DFT results

With r2SCAN+rVV10, we obtain for monoclinic Ag2TeSe3 [Cc, No. 9] an average volume per atom of 22.8 Å³ per atom.

Calculations on tetragonal CaNiGe [P4/nmm, No. 129] with r2SCAN yield a calculated density of 4.98 g cm⁻³, a decomposition energy ΔEd (compound minus competing phases) of 22 meV per atom, a cohesive energy of 4.10 eV/atom and a density of states at the Fermi energy of 0.69 per eV per atom.

With r2SCAN, we obtain for tetragonal Mg2SnGeP4 [I-4, No. 82] (remark: no self-trapped carrier was found) a self-trapping energy of the hole polaron of 0.00 eV.

With r2SCAN, we obtain for tetragonal Zn2AuAlS4 [I-42m, No. 121] a hydrogenic donor ionization energy ED of 29.3 meV, a donor Bohr radius of 24.4 Å and an ε_static (point-charge screening) of 10.1.